Computed values

At the HSE06@PBE level, ordered Sn0.75Si0.25O2 in C2/m, no. 12 shows a calculated band gap of 3.14 eV.
At the PBEsol level, cubic BAs(110) surface in F-43m, no. 216 (6.7 Å slab) shows a mean distance to the nearest neighbour of 2.023 Å, a distance between the film's outermost nuclei of 5.423 Å and a shortest distance between two atoms of 1.999 Å.
According to PBEsol, a two-dimensional (2D) nanosheet of ordered SnS1.25Se0.75 (remark: doubtful) has an ionization potential of 6.18 eV.
At the PBEsol level, GaBi(100) surface in P4/nmm, no. 129 (11.7 Å slab) (remark: doubtful: it includes the strain energy of another functional's geometry) shows a surface energy of 0.55 J/m².